Computed values

MnFe2Co2 (Fmm2), +1.12% shear strain between [010] and [001]; PBEsol; electronic density of states near the Fermi level (within about 0.2 eV) 1.252 states/eV per atom; near-E_F spin polarization -4.49 %; largest single-site spin moment (m_max) 2.574 μ_B; E_strain 0.222 meV atom⁻¹; tangential stress 0.573 GPa
hexagonal Ge2 Ru1 Sn3 Y3 (P-62m); r2SCAN+rVV10; electronic density of states near the Fermi level (within about 0.2 eV) 0.504 states/eV per atom